a-SiO₂ with a surface OH coverage of 4.1 per nm², bis(cyclopentadienyl)dihydridomolybdenum adsorbed on a full inhibitor layer of (dimethylamino)trimethylsilane (bound by SiMe3(NMe2) + H* → SiC3H9* + C2H7N; 2.8 per nm²), surface cell area 1.45 nm² by rev-vdW-DF2//r2SCAN+rVV10 (remark: not checked against measurements; one patch of a glass that a learned potential made; the slab has a lower form) → molecular adsorption energy (negative if bound) -0.52 eV